Calculated properties

Calculations on an O atom (bonded to 1 In and 2 Ga; to 2 In and 1 Ga without the defect; 2.89 Å from the defect) at an O vacancy (charge 0; the missing O was bonded to 1 Ga and 2 Zn; nearest metals Ga at 1.4 Å, Zn at 1.8 Å, Zn at 1.9 Å, Ga at 2.9 Å and Ga at 3.0 Å) in amorphous InGaZnO4 generated with a cooling rate of 3 K/ps with LAK on r2SCAN geometries (remark: such values missed their lab check; a learned potential made the glass; the sign means little, as η is near 1) yield a C_Q(¹⁷O) of -3.54 MHz.

With transition-state theory on RPBE//r2SCAN+rVV10, we obtain for the etch step (*O)SiF3 + CF2(g) → SiF3-CF2-*O (CF2 inserting into the Si-O back bond; once the site has reacted with 1 HF) on a-SiO2 (4.1 F/nm²) (at a site with one Si that starts bonded to F at 1.56, F at 1.57, F at 1.57 and O at 1.61 Å, whose 1.61 Å bond breaks, 1.45 nm² cell) (remark: r2SCAN+rVV10 missed its lab check on barriers; one patch of a glass that a learned potential made; one site of one small amorphous model; the surface is metastable, as it has a lower form) a log base 10 of the number of barrier crossings per second per open site from the gas at 25 °C and 1 Torr of -19.6, a log base 10 of the number of barrier crossings per second per open site from the gas at 250 °C and 1 Torr of -11.2 and a log base 10 of the number of barrier crossings per second per open site from the gas at 600 °C and 1 Torr of -6.5.